Calculated properties

compound, space group, case, theory, result, experimental value
HgCdSe2, R3m, -, PET-OMAD-S (machine-learned potential), GH 14.58 GPa; isotropic Young's modulus in the Voigt–Reuss–Hill (VRH) scheme 39.93 GPa; elastic tensor component C11 75.75 GPa; elastic tensor component C12 41.01 GPa; elastic tensor component C13 36.07 GPa; elastic tensor component C33 79.36 GPa, -
cubic Br6Rb2Te, -, -, DFT-PBEsol, GH 6.51 GPa; isotropic Young's modulus in the Voigt–Reuss–Hill (VRH) scheme 16.71 GPa; elastic tensor component C11 19.30 GPa; elastic tensor component C12 9.63 GPa; elastic tensor component C44 7.95 GPa, -
antifluorite Li2S, Fm-3m, at 10 GPa, DFT-PBEsol, GH 41.65 GPa; isotropic Young's modulus in the Voigt–Reuss–Hill (VRH) scheme 106.1 GPa; elastic tensor component C11 126.1 GPa; elastic tensor component C12 53.93 GPa; elastic tensor component C44 45.86 GPa, -
tetragonal ordered Al0.5Ga0.5P, P-4m2, -, PET-OMAD-S (machine-learned potential), GH 43.54 GPa; isotropic Young's modulus in the Voigt–Reuss–Hill (VRH) scheme 110.7 GPa; elastic tensor component C11 148.1 GPa; elastic tensor component C12 32.47 GPa; elastic tensor component C13 61.10 GPa; elastic tensor component C33 120.2 GPa, -
face-centered cubic La, -, -, PET-OMAD-S (machine-learned potential), GH 1.61 GPa; isotropic Young's modulus in the Voigt–Reuss–Hill (VRH) scheme 4.74 GPa; elastic tensor component C11 30.50 GPa; elastic tensor component C12 26.46 GPa; elastic tensor component C44 1.39 GPa; maximum zone-centre vibrational frequency of the computational cell 57.80 cm-1, "C11 = 34.5 GPa (fcc, single crystal, 298 K, metastable fcc phase), C12 = 20.4 GPa (fcc, single crystal, 298 K, metastable fcc phase), C44 = 18 GPa (fcc); La (P63/mmc): shear modulus = 15 GPa (298 K), Young's modulus = 37.9 GPa"
cubic ordered Ba0.25Sr0.75Te, Pm-3m, -, PET-OMAD-S (machine-learned potential), "GH 19.33 GPa; isotropic Young's modulus in the Voigt–Reuss–Hill (VRH) scheme 48.75 GPa; maximum zone-centre vibrational frequency of the computational cell 131.5 cm-1; energy of mixing ΔE_mix (reference states: BaTe and SrTe, both in space group Fm-3m) 17.99 meV per atom; Poisson's ratio (Hill) 0.261; polycrystalline longitudinal elastic wave velocity vl 3.450 km s⁻¹", -
elpasolite BiCl6Cs2Na, -, -, DFT-PBEsol, GH 10.20 GPa; isotropic Young's modulus in the Voigt–Reuss–Hill (VRH) scheme 26.13 GPa; elastic tensor component C11 41.98 GPa; elastic tensor component C12 8.77 GPa; elastic tensor component C44 7.28 GPa, -
antiperovskite BPbSc3, -, -, PET-OMAD-S (machine-learned potential), GH 68.40 GPa; isotropic Young's modulus in the Voigt–Reuss–Hill (VRH) scheme 159.7 GPa; elastic tensor component C11 191.8 GPa; elastic tensor component C12 24.19 GPa; elastic tensor component C44 59.70 GPa; Poisson's ratio (Hill) 0.168, -